Within binary-encounter-Bethe (BEB) theory on Hartree-Fock orbitals with an ωB97M-V threshold, gaseous SiClBrI2 (name: bromochlorodiiodosilane) (remark: not checked against measurements) is found to have a 70 eV total electron ionisation (EI) cross-section of 19.0 Å², a 100 eV total electron ionisation (EI) cross-section of 17.6 Å², a 200 eV total electron ionisation (EI) cross-section of 13.0 Å², a 500 eV total electron ionisation (EI) cross-section of 7.23 Å² and a 1000 eV total electron ionisation (EI) cross-section of 4.28 Å².
gaseous CoI(CO) (name: carbonyliodocobalt) was studied in binary-encounter-Bethe (BEB) theory on Hartree-Fock orbitals with an ωB97M-V threshold (remark: not checked against measurements; its ionization threshold is unsure; Hartree-Fock's electronic state may differ from DFT's), where its 70 eV total electron ionisation (EI) cross-section equals 10.3 Å², its 100 eV total electron ionisation (EI) cross-section equals 9.97 Å², its 200 eV total electron ionisation (EI) cross-section equals 8.06 Å², its 500 eV total electron ionisation (EI) cross-section equals 4.93 Å² and its 1000 eV total electron ionisation (EI) cross-section equals 3.07 Å².